Computed values

Calculations on Sn2Al2Sr3 [Immm, #71] with DFT-PBE yield a net spin moment of 0.0 μB per atom. Calculations on Au4LaCs [P6/mmm, #191] with DFT-r2SCAN yield a net spin moment of 0.0 μB per atom. With DFT-r2SCAN, we obtain for NiK2P [Cmcm, #63] a net spin moment of 0.2 μB per atom. With DFT-r2SCAN, we obtain for VNb6S8 [P2/m, #10] a net spin moment of 0.0 μB per atom. With DFT-r2SCAN, we obtain for Y3Ni2PdIn3 [P-62m] a net spin moment of 0.0 μB per atom. Calculations on Pt3Ga2Al4 [P4/mbm] with DFT-r2SCAN yield a net spin moment of 0.0 μB per atom. With DFT-r2SCAN, we obtain for ZnPd2Mg [Fm-3m, #225] a net spin moment of 0.0 μB per atom. With r²SCAN+rVV10, we obtain for Ba2YAgSi2 [P-4m2] a net spin moment of 0.0 μB per atom. Calculations on ScAlGe [Cmcm] with DFT-r2SCAN yield a net spin moment of 0.0 μB per atom. With DFT-PBE, we obtain for AlB2-type magnesium diboride [P6/mmm, #191] a net spin moment of 0.0 μB per atom. With DFT-PBE, we obtain for thiospinel Ni2CuS4 a net spin moment of 0.0 μB per atom. Calculations on InNi2Tb5 [P212121, #19] with DFT-r2SCAN (remark: 4f moments left out) yield a net spin moment of 0.0 μB per atom. With r²SCAN+rVV10, we obtain for BaZr2TeS3 [I4/mmm] a net spin moment of 0.0 μB per atom. With r²SCAN+rVV10, we obtain for CuSr2O2Cl [R-3m, #166] a net spin moment of 0.0 μB per atom. With DFT-r2SCAN, we obtain for Cs3LuAs2 [Ibam] a net spin moment of 0.0 μB per atom. Calculations on Pd5Ca [P4/mmm, #123] with DFT-r2SCAN (remark: the magnetic order is undecided) yield a net spin moment of 0.1 μB per atom. With r²SCAN+rVV10, we obtain for ThSiSe [I4/mmm, #139] a net spin moment of 0.0 μB per atom. Calculations on GaSrAsO [P63mc, #186] with DFT-r2SCAN yield a net spin moment of 0.0 μB per atom. With r²SCAN+rVV10, we obtain for NbRuBi [I4/mmm] (remark: the magnetic order is undecided) a net spin moment of 0.0 μB per atom. Calculations on BeRh3Pa [Pm-3m, #221] with DFT-r2SCAN yield a net spin moment of 0.0 μB per atom. Calculations on niobium dioxide chloride (NbO2Cl) [P21/m, #11] with r²SCAN+D4 yield a net spin moment of 0.0 μB per atom. Calculations on Ir2CdSe4 [Fd-3m, #227] with DFT-r2SCAN yield a net spin moment of 0.0 μB per atom. Calculations on Cu2RbSi [P63/mmc, #194] with DFT-r2SCAN yield a net spin moment of 0.0 μB per atom. Calculations on Y5Si3 [P63/mcm] with DFT-PBE yield a net spin moment of 0.0 μB per atom. With vdW-DF-cx, we obtain for WAg2Se4 [I-42m, #121] a net spin moment of 0.0 μB per atom. With r²SCAN+rVV10, we obtain for CoKS2 [P-3m1, #164] a net spin moment of 0.0 μB per atom. With r²SCAN+rVV10, we obtain for CaSiN2 [Pbca] a net spin moment of 0.0 μB per atom. Calculations on zinc fluoride (ZnF2) [I-42d, #122] with DFT-r2SCAN yield a net spin moment of 0.0 μB per atom. With DFT-r2SCAN, we obtain for GaKCs2F6 [Fm-3m, #225] a net spin moment of 0.0 μB per atom. Calculations on sodium orthovanadate (Na3VO4) [I-42m, #121] with DFT-r2SCAN yield a net spin moment of 0.0 μB per atom. With r²SCAN+rVV10, we obtain for NbNa3I2F6 [P-3, #147] a net spin moment of 0.0 μB per atom. Calculations on Al9Mn2Ba [P6/mmm, #191] with DFT-r2SCAN yield a net spin moment of 0.3 μB per atom.